{"compound": "triclinic Ag2Zn2O5", "space_group": "P1, no. 1", "method": "r2SCAN", "cell volume per atom [Å3/atom]": 13}
{"compound": "tetragonal NbV3Cr4Al4", "space_group": "P4mm, no. 99", "method": "r2SCAN", "formation energy [eV per atom]": -0.2}
{"compound": "trigonal TiTa2Co9", "space_group": "P-3m1, no. 164", "system": "double counting: fixed, bands: r2scan, kelvin: 600", "method": "r2SCAN+DMFT at 600 K with a fixed double counting", "percentage of magnetic-ion-derived states at the poorer edge of the DMFT gap E_g, reported as 0 if E_g is zero or set by a wide band [%]": 0.00}
{"compound": "AgZrNS", "space_group": "Pmmn", "method": "r2SCAN", "shear elastic modulus [GPa]": 43, "Young's modulus [GPa]": 115}
{"compound": "monoclinic Cu5RuO4", "space_group": "C2/c, no. 15", "method": "r2SCAN", "formation energy [eV per atom]": -0.5}
{"compound": "Ta37Ni26Ga15", "space_group": "C2/m", "system": "no spin", "method": "r2SCAN", "computed band gap [eV]": 0.0}
{"compound": "triclinic MgSc2NbO5N", "space_group": "P1, no. 1", "method": "r2SCAN", "formation energy [eV per atom]": -3.0}
{"compound": "orthorhombic Sr3As2 (tristrontium diarsenide)", "space_group": "Pnma, no. 62", "method": "r2SCAN", "D_calc [g/cm^3]": 4.23, "cohesive energy [eV per atom]": 3.55}
{"compound": "orthorhombic Nb11B2N5(130)", "space_group": "Pmn21, no. 31", "method": "PBEsol", "electron work function [eV]": 3.7}
{"compound": "AlNb3O6", "space_group": "P63/mcm", "method": "r2SCAN", "D_calc [g/cm^3]": 6.11, "E_compound − E_competing phases [meV per atom]": 54, "cohesive energy [eV per atom]": 6.71}
{"compound": "monoclinic Co2Te3", "space_group": "C2/m, no. 12", "method": "r2SCAN+rVV10", "formation energy [eV per atom]": -0.1}
{"compound": "hexagonal V2Au3P3", "space_group": "P-6m2, no. 187", "method": "r2SCAN+rVV10", "D_calc [g/cm^3]": 10.52, "E_compound − E_competing phases [meV per atom]": 156, "cohesive energy [eV per atom]": 4.33, "density of states at the Fermi level [per eV per atom]": 0.34}
{"compound": "rhombohedral RhC3O6", "space_group": "R-3, no. 148", "system": "nonmagnetic calculation", "method": "r2SCAN+rVV10", "cell volume per atom [Å3/atom]": 15}
{"compound": "LiLaCdTeO6", "space_group": "R3", "system": "(10-11) surface", "method": "r2SCAN+rVV10", "remark": "perhaps lowered by a distortion", "γ_surf [J m⁻²]": 1.1}
{"compound": "Mg3O2(TeO3)", "space_group": "Cmc21", "method": "r2SCAN+rVV10", "cell volume per atom [Å3/atom]": 12}
{"compound": "monoclinic Mg2CdTe3", "space_group": "Cc, no. 9", "method": "r2SCAN+rVV10", "bulk modulus [GPa]": 40}
{"compound": "triclinic Ga2SiO3", "space_group": "P-1, no. 2", "method": "r2SCAN", "cell volume per atom [Å3/atom]": 15}
{"compound": "trigonal AlGeSiTe", "space_group": "P-3m1, no. 164", "method": "DD-r2SCANH with spin-orbit coupling", "DD-r2SCANH minimum direct gap minus fundamental gap [eV]": 0.24}
{"compound": "Ta3Al3Bi4", "space_group": "C2/m", "method": "r2SCAN+rVV10", "net magnetic moment μ [μB per atom]": 0.0}
{"compound": "RbFeTe2", "space_group": "I-4m2", "method": "r2SCAN", "computed minimum vertical gap between the valence and conduction bands [eV]": 0.71}
{"compound": "rhombohedral Fe2GaMoO6", "space_group": "R3, no. 146", "method": "r2SCAN+U", "maximum magnetic moment on an individual atom [μ_B]": 3.94, "J_s [T]": 0.33, "FM stabilisation energy against the most favourable competing order [meV per magnetic atom]": -185.2}
{"compound": "monoclinic BaZrWN4", "space_group": "P21, no. 4", "method": "r2SCAN", "net magnetic moment μ [μB per atom]": 0.0}
{"compound": "orthorhombic La2Th2Pu", "space_group": "Immm, no. 71", "method": "r2SCAN+rVV10", "maximum magnetic moment on an individual atom [μ_B]": 5.38, "J_s [T]": 0.00, "absolute spin polarisation at the Fermi level [%]": 0.00, "FM stabilisation energy against the most favourable competing order [meV per magnetic atom]": -59}
{"compound": "triclinic KNaNpO3", "space_group": "P-1, no. 2", "method": "r2SCAN", "remark": "the magnetic order is undecided", "maximum magnetic moment on an individual atom [μ_B]": 2.63, "J_s [T]": 0.37}
{"compound": "tetragonal CuAl2Sn2P5", "space_group": "P-4, no. 81", "method": "r2SCAN+rVV10", "net magnetic moment μ [μB per atom]": 0.0}
{"compound": "tetragonal MnFe2(103)", "space_group": "I4/mmm, no. 139", "method": "r2SCAN", "electron work function [eV]": 4.5}
{"compound": "monoclinic Ga4O5", "space_group": "Pc, no. 7", "method": "r2SCAN", "formation energy [eV per atom]": -1.9}
{"compound": "CO", "space_group": "Pnma", "system": "(110) surface", "method": "r2SCAN+rVV10", "γ_surf [J m⁻²]": 0.1}
{"compound": "monoclinic Na2Ti3F8", "space_group": "C2/m, no. 12", "method": "r2SCAN+U", "D_calc [g/cm^3]": 3.04, "E_compound − E_competing phases [meV per atom]": 96}
{"compound": "antiperovskite Co3SnC", "space_group": "Pm-3m, no. 221", "method": "PBEsol", "maximum magnetic moment on an individual atom [μ_B]": 0.47, "J_s [T]": 0.31, "absolute spin polarisation at the Fermi level [%]": 19, "FM stabilisation energy against the most favourable competing order [meV per magnetic atom]": 11}
{"compound": "Na4AlNH4", "space_group": "P3m1", "method": "r2SCAN+rVV10", "E_compound − E_competing phases [meV per atom]": 30}
{"compound": "monoclinic Co3Ag3Sb4", "space_group": "C2/m, no. 12", "method": "r2SCAN+rVV10", "formation energy [eV per atom]": 0.0}